crystal; case; method; remark; binding energy offset of the yttrium 3d5/2 photoemission peak from the substrate's own peak [eV]; initial-state part of BE(Y 3d5/2) − BE(substrate Y 3d5/2) [eV]; core-hole screening contribution to the Y 3d5/2 BE shift relative to the substrate signal [eV]
fluorinated bixbyite Y2O3(111), with 3.1 bridging F per nm²; "surface Y atom (bonded to 5 O, and to 2 O of the adsorbate; 1.4 Å below the adsorbate-free surface's top heavy atom) beside reacted acetylacetone (enol) (split into C5H7O2 (on Y) and H (on O)), coverage 0.52 per nm²"; r2SCAN ΔSCF on r2SCAN+rVV10 geometries; "its lab check passed, but had no case like this; other products may be lower; less sure for a transition metal in a compound"; 0.50; 0.44; 0.06